{"formula": "orthorhombic LaOS(201) deposited on cubic SrS(100)", "xc": "r2SCAN+rVV10", "work of separation [J/m^2]": 0.689, "d_min (film–substrate) [Å]": 2.39, "interface dipole potential [eV]": 0.445}
{"formula": "interface of Zn0.5625Cd0.4375Se with In0.5Ga0.5As on InP(110)", "xc": "HSE06 with spin–orbit coupling", "remark": "this method failed a lab check: barrier for electrons", "conduction band step from Zn0.5625Cd0.4375Se to In0.5Ga0.5As [eV]": -0.221}
{"formula": "TlPbBi", "sg": "Imm2", "xc": "r²SCAN", "E_f [eV/atom]": 0.01}
{"formula": "rhombohedral BaTiO3(11-20) deposited on tetragonal ZnGeAs2(101), lattice match 2", "xc": "r2SCAN+rVV10", "work of separation [J/m^2]": 0.716, "d_min (film–substrate) [Å]": 1.94, "interface dipole potential [eV]": -1.01}